crystal; system; theory; remark; potential energy (relative to the slab at rest and the projectile far away) [eV]
Cl-Si(100)(2×1) with one Si-Cl bond on each dimer atom; one impact of a neutral 75 eV Ar atom, normal incidence, aimed 0.1 Å from the highest Si atom, on a line passing 0.75 Å from an Cl 1.9 Å above the top and 0.10 Å from an Si at the top, slab at 0 K, at the moment of greatest force on the projectile; RPBE on r2SCAN geometries; "not checked against measurements; one trajectory, not a mean"; 26.22
(2×1)-O phase on Mo(110), with half a monolayer of O in threefold hollow sites; one impact of a neutral 50 eV Ar atom, impinging along the normal 0.1 Å from the top atom (O), path 0.10 Å from O raised 1.1 Å above the top and 1.65 Å from Mo at the top, 0 K substrate, snapshot at maximum force on the projectile; RPBE on r2SCAN geometries; "not checked against measurements; one trajectory, not a mean"; 20.54